Computed values

crystal & space group & case & method & remark & result \\
\hline
Sb$_{2}$Se$_{2}$Te & R3m & biaxially strained by -1% in the (0001) plane & PBE+D3(BJ) & - & strain energy 1.555 meV atom⁻¹; mean in-plane stress σ$_{∥}$ (positive = tensile) -0.881 GPa \\
Ga$_{2}$NAs & Cm & biaxially strained by -0.5% in the (001) plane & MACE-MPA-0 (machine-learned potential) & - & strain energy 0.251 meV atom⁻¹; mean in-plane stress σ$_{∥}$ (positive = tensile) -0.468 GPa \\
GeS & - & sheet, +2% biaxial strain in its plane & MACE-MPA-0 (machine-learned potential) & - & strain energy 4.421 meV atom⁻¹; average in-plane stress σ$_{2D}$ (+ tensile, − compressive) 0.811 N/m \\
SnHf$_{5}$N$_{8}$ & R$\bar{3}$m & biaxially strained by -1% in the (0001) plane & MACE-MPA-0 (machine-learned potential) & - & strain energy 2.813 meV atom⁻¹; mean in-plane stress σ$_{∥}$ (positive = tensile) -3.432 GPa \\
In$_{2}$O$_{3}$ & C2/m & +2% equibiaxial strain in (100), other strain components zero & r2SCAN & - & strain energy 10.51 meV atom⁻¹; mean in-plane stress σ$_{∥}$ (positive = tensile) 6.416 GPa \\
ordered NiSe$_{0.5}$S$_{0.5}$ & P$\bar{6}$m2 & uniaxially strained by +2% along [1$\bar{1}$00] & SevenNet-l3i5 (machine-learned potential) & - & strain energy -0.064 meV atom⁻¹; longitudinal stress in uniaxial tension (+) or compression (−) -0.177 GPa \\
Pt3PdGeSi3 & Pm & +2% uniaxial strain along [100], other dimensions held & SevenNet-l3i5 (machine-learned potential) & - & strain energy 3.698 meV atom⁻¹; longitudinal stress in uniaxial tension (+) or compression (−) 3.639 GPa \\
PtSn$_{4}$ & Ccce & uniaxially strained by +1.5% along [001] & PBEsol & doubtful: the k-mesh, or the interpolation on it, may be too coarse & strain energy 1.674 meV atom⁻¹; longitudinal stress in uniaxial tension (+) or compression (−) 1.635 GPa \\